Computed values

With AM05, we obtain for Sn2CuAu2Co in Immm (remark: not the ground state; doubtful: it includes the strain energy of another functional's geometry) a formation energy of -0.06 eV/atom.